First-principles data

crystal	symmetry	system	functional	result
Bi1 Ca1 F1 Se2	P4/nmm	-	r2SCAN+rVV10 shifted to the HSE06 gap	direct contribution to the absorption coefficient at 589 nm 66 per μm
Sr$_{2}$MgFeO$_{6}$ (strontium magnesium iron oxide)	Fm-3m	-	DFT-r2SCAN	Curie temperature T$_{C}$ 166 K; spin stiffness D 205 meV Å²; exchange stiffness coefficient 2.8 pJ/m
GeTe$_{2}$ (germanium ditelluride)	I-42d	-	HSE06 + SOC	thermoelectric power of the undoped crystal at 300 K -4 μV/K
alpha-magnesium sulphate	-	vanadium atom occupying a Mg lattice site	r2SCAN with HSE06 band edges	emission bandwidth at 300 K for electron capture by a center of charge +1 0.82 eV